According to r2SCAN, an O atom (bonded to 1 In, 1 Ga and 1 Zn; 1.74 Å from the defect) at interstitial H (charge +1; as a hydroxyl; nearest metals Ga at 2.3 Å, Ga at 2.7 Å, Zn at 2.7 Å, In at 2.8 Å and Zn at 3.0 Å) in a-InGaZnO4 cooled at a rate of 270 × 10¹² K/s (remark: such values missed their lab check; a learned potential made the glass) has an oxygen-17 quadrupolar coupling C_Q of -4.02 MHz and an asymmetry parameter η of the electric field gradient tensor of 0.83.